First-principles data

When LaFe6Sn6 [P6/mmm] is calculated with DFT (r2SCAN), the per-atom electron population of the occupied Sn(5s) states is 1.4, the occupied Sn 5s band centre relative to E$_{F}$ is -7.78 eV, the per-atom electron population of the occupied Sn(5p) states is 2.9 and the occupied Sn 5p band centre relative to E$_{F}$ is -3.53 eV.
We ran DFT (r2SCAN) on hexagonal LiYGa$_{4}$ [P$\bar{6}$m2, No. 187] and found that its per-atom electron population of the occupied Y(4d) states is 2.2, its occupied Y 4d band centre relative to E$_{F}$ is -3.15 eV, its per-atom electron population of the occupied Ga(4s) states is 1.0, its occupied Ga 4s band centre relative to E$_{F}$ is -7.50 eV, its per-atom electron population of the occupied Ga(4p) states is 2.3 and its occupied Ga 4p band centre relative to E$_{F}$ is -3.61 eV.
When monoclinic C$_{12}$H$_{10}$Li$_{2}$N$_{4}$O$_{10}$ [P2$_{1}$/m, No. 11] is calculated with r2SCAN+rVV10, the per-atom electron population of the occupied H(1s) states is 0.5 and the VBM-referenced center of mass of the occupied H 1s partial DOS is -6.49 eV.
We ran DFT (r2SCAN) on Cs3Cd2PaO6 [P-3m1] and found that its per-atom electron population of the occupied Pa(5f) states is 1.5, its VBM-referenced center of mass of the occupied Pa 5f partial DOS is -1.52 eV, its per-atom electron population of the occupied O(2p) states is 5.0 and its VBM-referenced center of mass of the occupied O 2p partial DOS is -1.61 eV.
When monoclinic Rb$_{2}$UO$_{2}$Cl$_{4}$ [C2/m, No. 12] is calculated with r2SCAN+rVV10, the per-atom electron population of the occupied O(2p) states is 4.4, the VBM-referenced center of mass of the occupied O 2p partial DOS is -2.56 eV, the per-atom electron population of the occupied Cl(3p) states is 5.5 and the VBM-referenced center of mass of the occupied Cl 3p partial DOS is -1.15 eV.
When Ag5In2O6 [P-31m] is calculated with DFT (r2SCAN), the per-atom electron population of the occupied O(2p) states is 5.0 and the occupied O 2p band centre relative to E$_{F}$ is -2.86 eV.
When orthorhombic La$_{4}$Au$_{2}$N [Cmce, No. 64] is calculated with DFT (r2SCAN), the per-atom electron population of the occupied N(2p) states is 3.9 and the occupied N 2p band centre relative to E$_{F}$ is -2.92 eV.
When orthorhombic NiPt$_{6}$Sb [Fmmm, No. 69] is calculated with DFT (r2SCAN), the per-atom electron population of the occupied Sb(5p) states is 3.2 and the occupied Sb 5p band centre relative to E$_{F}$ is -5.77 eV.